Simulation summary

Compound  Space group  measured  Functional  Magnetic moment [Bohr magnetons per atom]
NpB2  P6/mmm  saturation moment per atom = 0.1 μB (AlB2 type, approximate, magnetization)  r²SCAN  1.0